First-principles data

compound; case; functional; remark; initial-state In 1s core-level shift (CLS) from the mean In binding energy in the defect-free film [eV]; change in the atom's initial-state In 1s binding energy on introducing the defect [eV]
amorphous InGaZnO4 (cooled at 270 K/ps); "In atom (bonded to 5 O; to 6 O without the defect; 2.71 Å from the defect) at an O vacancy holding two H (charge +2; as one H on metal and a hydroxyl; the missing O was bonded to 1 In, 1 Ga and 2 Zn; nearest metals Ga at 1.8 Å, Zn at 2.1 Å, In at 2.3 Å, Zn at 2.5 Å and Zn at 3.3 Å)"; r2SCAN meta-GGA; "not checked against measurements; a learned potential made the glass; without the cell's charged background, about 0.2 eV higher per unit of positive charge; with the core hole its sign may differ"; 0.29; 0.28
amorphous indium gallium zinc oxide with an atomic ratio of In:Ga:Zn = 1:1:2; "In atom (bonded to 6 O; 3.83 Å from the defect) at an O vacancy holding one H (charge -1; as H on metal; the missing O was bonded to 1 Ga and 2 Zn; nearest metals Zn at 1.6 Å, Zn at 1.9 Å, Ga at 2.0 Å, Zn at 2.9 Å and Ga at 3.3 Å)"; r2SCAN meta-GGA; "not checked against measurements; a learned potential made the glass; it may ionize in a larger cell; metals trap two of the electrons, and in HSE06 such forms are almost never as stable as charge +1; without the cell's charged background, about 0.2 eV higher per unit of positive charge; with the core hole its sign may differ"; 0.24; -0.09
amorphous indium gallium zinc oxide with an atomic ratio of In:Ga:Zn = 4:2:3; "In atom (bonded to 6 O; 3.27 Å from the defect) at interstitial H (charge -1; as a hydroxyl; nearest metals Zn at 2.5 Å, In at 2.7 Å, In at 2.7 Å, In at 2.9 Å and Ga at 3.1 Å)"; r2SCAN meta-GGA; "not checked against measurements; a learned potential made the glass; it may ionize in a larger cell; metals trap two of the electrons, and in HSE06 such forms are almost never as stable as charge +1; without the cell's charged background, about 0.2 eV higher per unit of positive charge; with the core hole its sign may differ"; 0.11; 0.09
amorphous In2O3; "In atom (neighbours O at 2.04, 2.06, 2.12, 2.19 and 2.43 Å; nearest metal In at 3.13 Å; 2.64 Å from the defect) at an O vacancy (charge +2; the missing O was bonded to 4 In; nearest metals In at 2.5 Å, In at 2.6 Å, In at 2.6 Å, In at 2.8 Å and In at 3.3 Å)"; r2SCAN meta-GGA; "not checked against measurements; a learned potential made the glass; without the cell's charged background, about 0.2 eV higher per unit of positive charge; with the core hole its sign may differ"; 0.49; 0.57
amorphous In-Ga-Zn oxide (In:Ga:Zn = 5:1:3); "In atom (bonded to 6 O; 3.51 Å from the defect) at interstitial H (charge -1; as H on metal; nearest metals Zn at 1.7 Å, In at 1.7 Å, Zn at 2.5 Å, In at 3.1 Å and In at 3.3 Å)"; r2SCAN meta-GGA; "not checked against measurements; a learned potential made the glass; usually not the lowest form at this charge; without the cell's charged background, about 0.2 eV higher per unit of positive charge; with the core hole its sign may differ"; -0.42; -0.39
amorphous indium gallium zinc oxide with an atomic ratio of In:Ga:Zn = 1:3:6; "In atom (bonded to 5 O; 2.71 Å from the defect) at interstitial H (charge -1; as H on metal; nearest metals Ga at 1.6 Å, Zn at 2.1 Å, In at 2.7 Å, Zn at 3.2 Å and Ga at 3.3 Å)"; r2SCAN meta-GGA; "not checked against measurements; a learned potential made the glass; usually not the lowest form at this charge; includes a lasting rearrangement of the glass; without the cell's charged background, about 0.2 eV higher per unit of positive charge; with the core hole its sign may differ"; -0.35; -0.56
amorphous indium gallium zinc oxide with an atomic ratio of In:Ga:Zn = 1:1:4; "In atom (bonded to 5 O; 3.19 Å from the defect) at an O vacancy holding one H (charge +1; as H on metal; the missing O was bonded to 1 In, 1 Ga and 1 Zn; nearest metals In at 1.8 Å, Zn at 2.5 Å, Ga at 2.6 Å, In at 3.2 Å and Zn at 3.4 Å)"; r2SCAN meta-GGA; "not checked against measurements; a learned potential made the glass; without the cell's charged background, about 0.2 eV higher per unit of positive charge; with the core hole its sign may differ"; 0.18; 0.10
amorphous indium gallium zinc oxide with an atomic ratio of In:Ga:Zn = 2:1:3; "In atom (neighbours O at 1.99, 2.02, 2.12, 2.18 and 2.56 Å; nearest metal Zn at 3.20 Å; 2.36 Å from the defect) at an O vacancy (charge +2; the missing O was bonded to 1 In, 1 Ga and 2 Zn; nearest metals Zn at 2.1 Å, Zn at 2.1 Å, In at 2.4 Å, Ga at 2.6 Å and In at 3.0 Å)"; r2SCAN meta-GGA; "not checked against measurements; a learned potential made the glass; without the cell's charged background, about 0.2 eV higher per unit of positive charge; with the core hole its sign may differ"; -0.03; 0.65
amorphous In-Ga oxide (In:Ga = 3:1); "In atom (bonded to 5 O and 1 H; to 6 O without the defect; 2.06 Å from the defect) at an O vacancy holding one H (charge +1; as H on metal; the missing O was bonded to 1 In and 2 Ga; nearest metals Ga at 1.8 Å, Ga at 2.2 Å, In at 2.3 Å, In at 3.2 Å and Ga at 3.2 Å)"; r2SCAN meta-GGA; "not checked against measurements; a learned potential made the glass; without the cell's charged background, about 0.2 eV higher per unit of positive charge; with the core hole its sign may differ"; -0.16; 0.37
amorphous indium gallium zinc oxide with an atomic ratio of In:Ga:Zn = 2:3:1; "In atom (neighbours O at 2.10, 2.12, 2.22, 2.25 and 2.64 Å; H at 1.79 Å; nearest metal Ga at 3.25 Å; 1.79 Å from the defect) at interstitial H (charge -1; as H on metal; nearest metals In at 1.8 Å, Ga at 1.8 Å, Zn at 2.8 Å, Ga at 3.0 Å and In at 3.1 Å)"; r2SCAN meta-GGA; "not checked against measurements; a learned potential made the glass; usually not the lowest form at this charge; without the cell's charged background, about 0.2 eV higher per unit of positive charge; with the core hole its sign may differ"; 0.11; -0.35
amorphous In-Zn oxide (In:Zn = 1:2); "In atom (bonded to 6 O; 2.82 Å from the defect) at interstitial H (charge +1; as a hydroxyl; nearest metals Zn at 2.3 Å, In at 2.6 Å, In at 2.8 Å, In at 2.9 Å and Zn at 3.2 Å)"; r2SCAN meta-GGA; "not checked against measurements; a learned potential made the glass; without the cell's charged background, about 0.2 eV higher per unit of positive charge; with the core hole its sign may differ"; 0.08; 0.27
amorphous In-Zn mixed oxide with a molar In-to-Zn ratio of 1:1; "In atom (bonded to 5 O and 1 H; to 6 O without the defect; 2.27 Å from the defect) at an O vacancy holding two H (charge 0; as two H on metals; the missing O was bonded to 4 In; nearest metals In at 2.1 Å, In at 2.1 Å, In at 2.3 Å, In at 2.5 Å and In at 3.5 Å)"; r2SCAN meta-GGA; "not checked against measurements; a learned potential made the glass; includes a lasting rearrangement of the glass; with the core hole its sign may differ"; -0.45; 0.39
amorphous indium gallium zinc oxide with an atomic ratio of In:Ga:Zn = 3:2:1; "In atom (bonded to 5 O and 1 H; to 6 O without the defect; 2.12 Å from the defect) at an O vacancy holding one H (charge +1; as H on metal; the missing O was bonded to 3 In and 1 Ga; nearest metals In at 1.9 Å, In at 2.2 Å, In at 2.6 Å, Ga at 2.7 Å and In at 3.8 Å)"; r2SCAN meta-GGA; "not checked against measurements; a learned potential made the glass; without the cell's charged background, about 0.2 eV higher per unit of positive charge; with the core hole its sign may differ"; 0.12; 0.23
amorphous indium gallium zinc oxide with an atomic ratio of In:Ga:Zn = 1:2:1; "In atom (with a share of the trapped electrons; neighbours O at 2.14, 2.19, 2.41 and 2.44 Å; nearest metal Ga at 2.98 Å; 1.62 Å from the defect) at an O vacancy (charge 0; the missing O was bonded to 1 In and 2 Ga; nearest metals In at 1.6 Å, Ga at 1.7 Å, Ga at 2.9 Å, In at 3.1 Å and Zn at 3.4 Å)"; r2SCAN meta-GGA; "not checked against measurements; a learned potential made the glass; includes a lasting rearrangement of the glass; with the core hole its sign may differ"; 0.13; -0.28
amorphous indium gallium zinc oxide with an atomic ratio of In:Ga:Zn = 3:1:1; "In atom (bonded to 6 O; 2.84 Å from the defect) at interstitial H (charge -1; as a hydroxyl; nearest metals Zn at 2.3 Å, Zn at 2.5 Å, In at 2.5 Å, In at 2.8 Å and Ga at 3.0 Å)"; r2SCAN meta-GGA; "not checked against measurements; a learned potential made the glass; metals trap two of the electrons, and in HSE06 such forms are almost never as stable as charge +1; includes a lasting rearrangement of the glass; without the cell's charged background, about 0.2 eV higher per unit of positive charge; with the core hole its sign may differ"; 0.66; 0.07
amorphous indium gallium zinc oxide with an atomic ratio of In:Ga:Zn = 2:2:1; "In atom (bonded to 5 O; 3.27 Å from the defect) at interstitial H (charge +1; as a hydroxyl; nearest metals In at 2.4 Å, In at 2.6 Å, Ga at 2.7 Å, In at 3.1 Å and In at 3.3 Å)"; r2SCAN meta-GGA; "not checked against measurements; a learned potential made the glass; includes a lasting rearrangement of the glass; without the cell's charged background, about 0.2 eV higher per unit of positive charge; with the core hole its sign may differ"; 0.22; 0.06
amorphous indium gallium zinc oxide with an atomic ratio of In:Ga:Zn = 3:1:2; "In atom (neighbours O at 2.08, 2.13, 2.27, 2.29 and 2.32 Å; H at 1.95 Å; nearest metal Zn at 3.18 Å; 1.95 Å from the defect) at an O vacancy holding one H (charge +1; as H on metal; the missing O was bonded to 4 In; nearest metals In at 2.1 Å, In at 2.3 Å, In at 2.3 Å, In at 2.5 Å and Ga at 3.5 Å)"; r2SCAN meta-GGA; "not checked against measurements; a learned potential made the glass; without the cell's charged background, about 0.2 eV higher per unit of positive charge; with the core hole its sign may differ"; 0.45; 0.35
amorphous indium gallium zinc oxide with an atomic ratio of In:Ga:Zn = 2:1:1; "In atom (with a share of the trapped electrons; neighbours O at 2.15, 2.20, 2.31 and 2.42 Å; nearest metal In at 2.81 Å; 1.83 Å from the defect) at an O vacancy (charge 0; the missing O was bonded to 2 In and 2 Zn; nearest metals In at 1.3 Å, In at 1.8 Å, Zn at 2.3 Å, Zn at 2.7 Å and Ga at 3.5 Å)"; r2SCAN meta-GGA; "not checked against measurements; a learned potential made the glass; includes a lasting rearrangement of the glass; with the core hole its sign may differ"; 0.68; 0.36
amorphous indium gallium zinc oxide with an atomic ratio of In:Ga:Zn = 2:1:2; "In atom (neighbours O at 2.04, 2.06, 2.16 and 2.27 Å; H at 1.80 Å; nearest metal Zn at 2.78 Å; 1.8 Å from the defect) at interstitial H (charge -1; as H on metal; nearest metals In at 1.8 Å, Zn at 1.8 Å, In at 3.0 Å, Zn at 3.1 Å and Zn at 3.2 Å)"; r2SCAN meta-GGA; "not checked against measurements; a learned potential made the glass; usually not the lowest form at this charge; without the cell's charged background, about 0.2 eV higher per unit of positive charge; with the core hole its sign may differ"; -0.30; -0.12
amorphous In-Ga-Zn oxide (In:Ga:Zn = 10:1:1); "In atom (bonded to 5 O; to 6 O without the defect; 2.59 Å from the defect) at interstitial H (charge +1; as a hydroxyl; nearest metals In at 2.6 Å, In at 2.6 Å, In at 3.0 Å, In at 3.1 Å and In at 3.2 Å)"; r2SCAN meta-GGA; "not checked against measurements; a learned potential made the glass; includes a lasting rearrangement of the glass; without the cell's charged background, about 0.2 eV higher per unit of positive charge; with the core hole its sign may differ"; -0.02; -0.04
amorphous indium gallium zinc oxide with an atomic ratio of In:Ga:Zn = 1:4:1; "In atom (bonded to 5 O; 3.26 Å from the defect) at interstitial H (charge -1; as H on metal; nearest metals Ga at 1.6 Å, Ga at 2.9 Å, Ga at 3.1 Å, In at 3.2 Å and In at 3.2 Å)"; r2SCAN meta-GGA; "not checked against measurements; a learned potential made the glass; usually not the lowest form at this charge; includes a lasting rearrangement of the glass; without the cell's charged background, about 0.2 eV higher per unit of positive charge; with the core hole its sign may differ"; -0.07; -0.43
amorphous In-Ga mixed oxide with a molar In-to-Ga ratio of 2:1; "In atom (bonded to 6 O; 2.48 Å from the defect) at interstitial H (charge -1; as H on metal; nearest metals In at 1.8 Å, In at 2.2 Å, In at 2.5 Å, In at 3.0 Å and In at 3.2 Å)"; r2SCAN meta-GGA; "not checked against measurements; a learned potential made the glass; usually not the lowest form at this charge; includes a lasting rearrangement of the glass; without the cell's charged background, about 0.2 eV higher per unit of positive charge; with the core hole its sign may differ"; 0.08; -0.05
amorphous indium gallium zinc oxide with an atomic ratio of In:Ga:Zn = 5:1:6; "In atom (bonded to 6 O; to 5 O without the defect; 3.69 Å from the defect) at an O vacancy holding one H (charge -1; as H on metal; the missing O was bonded to 1 In, 1 Ga and 1 Zn; nearest metals In at 1.7 Å, In at 2.0 Å, In at 2.3 Å, Zn at 2.3 Å and Zn at 3.7 Å)"; r2SCAN meta-GGA; "not checked against measurements; a learned potential made the glass; the structure isn't a minimum in HSE06; metals trap two of the electrons, and in HSE06 such forms are almost never as stable as charge +1; without the cell's charged background, about 0.2 eV higher per unit of positive charge; with the core hole its sign may differ"; -0.31; -0.35